Crystal & Space group & Case & Functional & Remark & Result \\
\hline
Al$_7$BN$_8$ & No. 8 & antisite N on the Al sublattice (N$_{\mathrm{Al}}$), Wyckoff position 4b at (0.26, 0.25, 0.51), most favourable chemical potential limit for the defect & r2SCAN with HSE06 band edges & further charges may be stable & formation energy in the +2 charge state with the Fermi level at the valence band maximum 3.58 eV; formation energy in the +1 charge state with the Fermi level at the valence band maximum 5.50 eV; formation energy in the 0 charge state with the Fermi level at the valence band maximum 8.02 eV; formation energy in the -1 charge state with the Fermi level at the valence band maximum 10.77 eV; formation energy in the -2 charge state with the Fermi level at the valence band maximum 15.08 eV \\
CoIn$_3$ & No. 136 & (111) face, terminated by half a layer of In, with In beneath & r2SCAN meta-GGA & - & E$_{surf}$ 0.83 J/m2 \\
SrCoGa$_4$ & No. 51 & (001) face, Sr-terminated, with 2 Ga beneath & r2SCAN meta-GGA & - & electron work function 2.68 eV \\
C$_{12}$H$_{18}$Al$_2$Cl$_6$S$_2$ & No. 15 & H vacancy (V$_{\mathrm{H}}$) & DD-RSH-CAM & - & trap level E$_t$ − E$_v$ (0/+1) 0.73 eV; donor ionization energy (0/+1) 6.29 eV; acceptor ionization energy (-1/0) 5.42 eV; trap depth E$_c$ − E$_t$ (-1/0) 1.60 eV \\